{"formula": "amorphous oxide of In and Zn in the atomic ratio 1:3", "case": "In atom (neighbours O at 2.07, 2.10, 2.21, 2.21 and 2.27 Å; nearest metal Zn at 3.37 Å; 4.42 Å from the defect) at an O vacancy (charge +1; the missing O was bonded to 2 In and 2 Zn; nearest metals In at 1.8 Å, In at 2.3 Å, Zn at 2.5 Å, Zn at 2.9 Å and Zn at 2.9 Å)", "xc": "HSE06 on r²SCAN geometries", "remark": "a learned potential made the glass; it may ionize in a larger cell; this form is never the stable one in HSE06", "atomic s spin population ρ_s in the PAW sphere [electrons]": 0.003, "p-projected spin density integrated over the atomic PAW sphere [electrons]": 0.000, "d-projected spin population within the atomic PAW sphere [electrons]": 0.000}
{"formula": "O interstitial in amorphous InGaZnO4", "case": "at a site where it rests at charge 0 as a peroxide ion, with O bonded to Ga at 1.91 Å, Ga at 2.08 Å, and O bonded to Zn at 2.00 Å, In at 2.17 Å, Fermi level at the conduction band minimum, against ½O2", "xc": "DD-PBE0", "remark": "a learned potential made the glass; not checked against measurements, and a related check on crystals missed; a single hole may be bound too weakly; one site in one model; a lower form of another sort isn't counted", "charged-state formation energy (q = -1) [eV]": 0.20}
{"formula": "amorphous HfO2 and amorphous SiO2 between TiN(001) electrodes with 1.7 more O per nm²", "case": "Si atom (bonded to 4 O at 1.60 to 1.68 Å; 3.1 Å into the amorphous SiO2 from the electrode's outer plane) in a stack", "xc": "LAK ΔSCF on r²SCAN geometries", "remark": "atoms' shifts narrowly missed their lab check; one small model of the interface; the shift's zero is unsure by a few tenths of an eV; the frozen core made Si's shifts 12% too large in test molecules", "Si 2p peak shift toward higher binding energy from the average position in a-SiO2 at 3 to 5.5 Å from the metal surface [eV]": -0.07}
{"formula": "bare Ru(0001) versus methylated amorphous SiO2 (a model of SiOCH), with 2.8 Si-CH3 and 1.4 OH per nm²", "case": "initial uptake of RuO4 after the inhibitor butyl(dimethylamino)dimethylsilane (100 Pa; a full layer wherever it stays), precursor at 10 Pa", "xc": "transition-state theory on rev-vdW-DF2//r²SCAN+rVV10 (no better than guessing on published processes)", "remark": "this method missed its lab check on sticking probabilities; first steps on ideal surfaces, not a film's selectivity; one patch of a glass that a learned potential made; the limits are for a further step that takes 1 s or no time; the slab may have a lower form; this approach missed its lab check on selectivity; uptake on Ru(0001) may be too high; uptake on SiOCH may be too low", "lower bound on log10 of the ratio of uptake rates, Ru(0001) to SiOCH, at 350 °C": 7.6, "upper limit of the common logarithm of the uptake rate on Ru(0001) divided by that on SiOCH, 350 °C": 10.0}
{"formula": "TiN(100) (clean surface)", "case": "MoF6 adsorbed on a full inhibitor layer of pyridine (bound by pyridine → C5H4N* + ½ H2; 4.5 per nm²), less one molecule per cell,, cell footprint 1.78 nm², gas pressure set to 10 Pa", "xc": "transition-state theory on rev-vdW-DF2//r²SCAN+rVV10", "remark": "not checked against measurements; it binds more strongly between the inhibitors; its electronic state is in doubt; the adsorbed precursor is ionized, so this holds only at about one per cell; with estimated vibrations", "log10(θ) at adsorption-desorption equilibrium for the intact molecule, 400 °C, reactions ignored": 0.0}
{"formula": "clean W(110)", "case": "Mo(C6H6)2 adsorbed, A = 1.13 nm² per cell", "xc": "r²SCAN+rVV10", "remark": "crowded by its periodic images; the adsorbed molecule has a nearly broken bond", "d(Mo_ads–W_surf), shortest [Å]": 2.55, "d(C_ads–W_surf), shortest [Å]": 2.08, "relative lengthening of the molecule's most elongated Mo-C bond upon adsorption [%]": 82, "net QTAIM (Bader) charge of the adsorbed species [e]": -2.24}
{"formula": "gas-phase dissociation AlCl2(OEt)⁺ → AlCl(OEt) + Cl⁺", "xc": "ωB97M-V//ωB97X-D3(BJ)", "remark": "not checked against measurements", "D(0 K) [eV]": 8.11}
{"formula": "gas-phase dissociative ionization e⁻ + GeH2(NMe2)2 → GeH2(NMe2) + NMe2⁺ + 2 e⁻", "xc": "ωB97M-V//ωB97X-D3(BJ)", "remark": "not checked against measurements; a ground state's spin is unsure; the ion is taken intact, though it has a lower isomer", "thermochemical threshold E_th(0 K) [eV]": 11.79}
{"formula": "gas-phase dissociative electron attachment e⁻ + PhCN → C7H4N (SMILES N#Cc1[c]cccc1) + H⁻", "case": "parent molecule: benzonitrile", "xc": "r²SCAN-D4//ωB97X-D3(BJ)", "remark": "not checked against measurements", "thermochemical threshold E_th(0 K) [eV]": 3.95}
{"formula": "amorphous phase of In-Ga-Zn-O with 4:1:1 cation stoichiometry", "case": "In atom (bonded to 6 O; 3.72 Å from the defect) at an O vacancy (charge +2; the missing O was bonded to 3 In and 1 Zn; nearest metals In at 2.3 Å, In at 2.4 Å, In at 2.4 Å, Zn at 2.7 Å and Ga at 3.6 Å)", "xc": "HSE06 on r²SCAN geometries", "remark": "such values missed their lab check, which had only other elements; a learned potential made the glass; includes a lasting rearrangement of the glass", "¹¹⁵In nuclear quadrupole coupling constant (C_Q) [MHz]": 227}
{"formula": "second transition state in the aqueous cleavage of the Si-O bond of Si(OH)2-O in the ring Si(OH)2O(SiH2O)4 (a cluster model of SiO2) by water", "case": "3 further explicit waters, in pure water, associative path; at this point: 2 H transfers", "xc": "ωB97M-V/SMD//B3LYP-D4", "Si-O WBO (bond to leaving group)": 0.53, "net atomic charge of the silicon centre from intrinsic atomic orbitals [e]": 1.87, "q_IAO(leaving O) [e]": -1.03}
{"formula": "oxygen interstitial defect in a-In-Ga-O, In/Ga = 1/5", "case": "at a site where it rests at charge 0 as a peroxide ion, with O bonded to Ga at 1.94 Å, Ga at 1.95 Å, and O bonded to Ga at 1.94 Å, Fermi level at the conduction band minimum, against ½O2", "xc": "HSE06", "remark": "a learned potential made the glass; not checked against measurements, and a related check on crystals missed; one site in one model", "charged-state formation energy (q = 0) [eV]": 1.17}
{"formula": "Cl/Cu(110)", "case": "1.8 chlorine atoms per square nanometre, energetically most favourable site", "xc": "rev-vdW-DF2", "lowest of the three vibrational frequencies of Cl (host atoms fixed) [cm^-1]": 31, "ν_mid(Cl) (middle of 3 modes, fixed host) [cm^-1]": 129, "vibrational wavenumber of Cl in the frozen host (highest of its three modes) [cm^-1]": 243}
{"formula": "gaseous Ru(cod)(CO)3", "case": "10 Pa in 100 Pa of N2, cod: 1,5-cyclooctadiene", "xc": "unimolecular rate theory on r²SCAN-D4//PBE0-D3(BJ)", "remark": "the same calculation in ωB97M-V missed its lab check on main-group rates; faster routes may be missing", "log10 of an upper bound on the total one-step unimolecular decomposition rate in s⁻¹ at 100 °C": -2.8, "log10 of an upper bound on the total one-step unimolecular decomposition rate in s⁻¹ at 200 °C": 1.6, "log10 of an upper bound on the total one-step unimolecular decomposition rate in s⁻¹ at 300 °C": 4.5, "log10 of an upper bound on the total one-step unimolecular decomposition rate in s⁻¹ at 400 °C": 6.2, "temperature for an upper-limit total one-step unimolecular decomposition rate of 0.01 s⁻¹ [°C]": 115}
{"formula": "polar Pca2₁ ZrO2 containing Zn on 3.12% of cation sites together with compensating O-site vacancies on 1.56% of O sites", "case": "(111) film, equibiaxial strain -2%, one SQS realization, cell contents Zr31ZnO63", "xc": "HSE06 on r²SCAN+rVV10 geometries", "remark": "not checked against measurements", "calculated band gap (counting any defect levels) [eV]": 5.07}
{"formula": "clean (10-10)-oriented GaN surface", "case": "neutral P atom on N's site, A = 1.32 nm² per surface cell", "xc": "rev-vdW-DF2//r²SCAN+rVV10", "remark": "r2SCAN+rVV10 missed its lab check", "E_seg (layer 6 → top layer), negative if favorable [eV]": -2.20, "energy change on moving the atom from the sixth layer to the second layer [eV]": -0.52, "ΔE_seg(L6→L3), negative for favourable segregation [eV]": -0.31, "segregation energy from the sixth to the fourth atomic layer, negative if favourable [eV]": -0.07}
{"formula": "silicon", "case": "interstitial osmium, q = 0, S = 1, ~T_d", "xc": "PBEsol on HSE06 geometries", "spin population summed over all Os atoms [electrons]": 0.51, "spin population summed over all Si atoms [electrons]": 1.49}
{"formula": "tantalum carbide", "sg": "#225", "case": "vacancy-mediated migration of germanium, replacing carbon, paired with a vacancy on the C sublattice, rich limits from elemental solids or vacancy formation energy falling to zero, secondary compounds ignored", "xc": "optB86b-vdW on r²SCAN geometries", "remark": "the same calculation in r2SCAN missed its lab check; diffusion in real samples may be far faster", "diffusion activation energy at the equilibrium vacancy concentration under Ta-rich conditions [eV]": 3.62, "diffusion activation energy at the equilibrium vacancy concentration under C-rich conditions [eV]": 4.22}
{"formula": "transition state of oxygen in-diffusion at the Al–Ir-terminated IrAl(110) surface", "case": "between the most favorable site in the first 2.15 Å below the surface and the most favorable one 2.15–4.3 Å down, 2.0 O atoms/nm²", "xc": "rev-vdW-DF2", "remark": "a whole plane shifted sideways, so it may depend on the slab's size", "maximum atomic displacement d_max in the host [Å]": 0.56, "energy cost of distorting the host lattice [eV]": 2.11}
{"formula": "SiN(CH3)2 adsorbed on Mo(110)", "xc": "rev-vdW-DF2", "q_Bader(ads) [e]": -0.18, "adsorption-induced work function shift Δφ for a surface area of 1.12 nm² per adsorbate [eV]": -0.54, "ω_max of the adsorbate (harmonic) [cm^-1]": 3004}
{"formula": "germanium", "case": "substitutional calcium, q = -2, Ca displaced from the lattice site on relaxation, similar to a vacancy–interstitial complex, without phonon–carrier scattering", "xc": "HSE06 (partly with r²SCAN force constants) + T-matrix and Boltzmann transport", "remark": "the same calculation in r2SCAN missed its lab check on dopants that give free carriers; rough, as it's largely extrapolated to long waves; from a small supercell, whose images affect the defect strongly", "300 K lattice thermal conductivity at a defect density of 1E21 cm-3 [W/mK]": 8.64}
{"formula": "aqueous conversion of [Sc(H2O)7]³⁺ (capped octahedral, singlet) to [Sc(H2O)8]³⁺ (square antiprismatic, singlet)", "case": "equation balanced using liquid H2O", "xc": "LC-ωPBE-D3(BJ)/SMD//B3LYP-D4 with no outer waters", "remark": "not checked against measurements", "standard free energy change ΔG° at 25 °C [kJ/mol]": 13.4}
{"formula": "cristobalite-like germanium diselenide", "sg": "#122", "case": "interstitial phosphorus", "xc": "r²SCAN+rVV10 with HSE06 band edges", "remark": "a lower state may be missing; a charge may not be stable; such peaks were too low in GaN", "emission peak energy for radiative electron capture in charge state 0 [eV]": 0.68}
{"formula": "non-polar Pbcn phase of HfO2 with 6.25% of the cations replaced by Y and 6.25% by Ta", "case": "fully relaxed, single Hf28Y2Ta2O64 SQS", "xc": "PBEsol", "remark": "not checked against measurements", "shortest edge length of the pseudo-cubic unit cell [Å]": 4.919, "intermediate pseudo-cubic cell parameter [Å]": 5.206, "longest pseudocubic lattice parameter [Å]": 5.720}
{"formula": "bare Rh(111)", "case": "HfCl4 adsorbed, 0.99 nm² cell, gas at 10 Pa", "xc": "transition-state theory on optB88-vdW//r²SCAN+rVV10", "remark": "not checked against measurements; its electronic state is in doubt; r2SCAN+rVV10's magnetism here may be an artefact", "log10(θ) at adsorption-desorption equilibrium for the intact molecule, 250 °C, reactions ignored": 0.0}
{"formula": "gaseous Ga(NEtMe)2", "case": "name: bis(ethylmethylamido)gallium", "xc": "binary-encounter-Bethe (BEB) theory on Hartree-Fock orbitals with an ωB97M-V threshold", "remark": "not checked against measurements", "k_iz (Maxwellian, T_e = 2 eV) [m³/s]": 8.7e-16, "k_iz (Maxwellian, T_e = 3 eV) [m³/s]": 5.5e-15, "k_iz (Maxwellian, T_e = 5 eV) [m³/s]": 3.2e-14, "k_iz (Maxwellian, T_e = 10 eV) [m³/s]": 1.6e-13}
{"formula": "the gas-phase reaction AsF2 → AsF + F", "xc": "PBE0-D3(BJ)", "reactant As-F distance to the leaving group [Å]": 1.729, "total Wiberg-Mayer bond order to the dissociating ligand": 0.78, "inverse compliance constant of the breaking bond [N/m]": 431, "total Bader charge of the departing ligand in the reactant complex [e]": -0.68, "unrelaxed electronic dissociation energy [kJ/mol]": 441}
{"formula": "OH-terminated amorphous Al2O3 (7.2 OH nm⁻²)", "case": "reaction tBuCOOH → O2CtBu* + H* (by O-H scission; tBuCOOH = pivalic acid), cell footprint 1.11 nm², gas pressure set to 10 Pa", "xc": "transition-state theory on optB88-vdW//r²SCAN+rVV10", "remark": "r2SCAN+rVV10 missed its lab check on sticking probabilities; includes a surface proton's move; one patch of a glass that a learned potential made; the product can fall back, so it assumes a further step that takes 1 s; the slab has a lower form; with estimated vibrations", "log10 of the net turnover frequency in s⁻¹ at 150 °C, neglecting competing reactions": 1.0, "log10 of the net turnover frequency in s⁻¹ at 250 °C, neglecting competing reactions": 0.8, "log10 of the net turnover frequency in s⁻¹ at 350 °C, neglecting competing reactions": -1.1, "log10 of the net turnover frequency in s⁻¹ at 450 °C, neglecting competing reactions": -2.9}
{"formula": "β-Si3N4", "sg": "P63/m", "case": "Ti on Si's site next to interstitial H, charge +1", "xc": "r2SCAN", "remark": "such values missed their lab check; the frozen core may make Si's shifts 10 to 20% too large", "initial-state Si 2p core-level binding energy shift relative to pristine bulk for an atom 2.5 Å from the defect center (3rd highest value among 3 inequivalent site types at that distance) [eV]": 0.54, "initial-state Si 2p core-level binding energy shift relative to the pristine crystal for an atom 2.5 Å from the defect center (2nd highest value among 3 inequivalent site types at that distance) [eV]": 0.75, "Si 2p binding energy shift from the defect-free crystal in the initial-state approximation, for one atom 2.5 Å from the defect centre (highest value of 3 site types at this distance) [eV]": 0.83, "initial-state Si 2p core-level binding-energy shift relative to the perfect crystal, averaged over 2 atoms 3.3 Å from the defect center [eV]": 0.64, "Si 2p E_B(defective) − E_B(pristine) in the initial-state picture for an atom 3.7 Å from the defect centre [eV]": 0.38, "Si 2p E_B(defective) − E_B(pristine) in the initial-state picture for an atom 4.0 Å from the defect centre [eV]": 0.39}
{"formula": "the reaction HI* + F* → HF* + I* on Ru(0001)", "xc": "harmonic transition-state theory on optB88-vdW//rev-vdW-DF2", "remark": "the same calculation in rev-vdW-DF2 missed its lab check on barriers; a lower minimum lies just before the saddle", "200 °C forward rate constant per site at unit coverages, log10(k/s⁻¹)": 13.0, "300 °C forward rate constant per site at unit coverages, log10(k/s⁻¹)": 13.1, "400 °C forward rate constant per site at unit coverages, log10(k/s⁻¹)": 13.1}
{"formula": "OH-terminated wz-CoO(0001), 5.7 bridge-bonded OH per nm², a model for cobalt's native oxide", "case": "MoOF4 adsorbed, A = 1.40 nm² per cell", "xc": "r²SCAN+rVV10", "remark": "not checked against measurements; includes a rearrangement of the surface", "adsorption energy for molecular (undissociated) adsorption, negative if favourable [eV]": -2.86}
{"formula": "otherwise adsorbate-free GaN(10-10) surface", "case": "reaction CH3* + H* → CH2* + H2(g) (elimination from an adsorbed fragment; the group's H leaves with the other site's H) at two bonded surface atoms (Ga-CH3 and N-H), A = 1.32 nm² per surface cell", "xc": "ωB97M-V//r²SCAN+rVV10", "remark": "not checked against measurements; other bonds change too", "energy of reaction to the separated products [eV]": 2.83, "reaction energy with products still adsorbed [eV]": 2.76, "energy required to desorb the gaseous product [eV]": 0.07}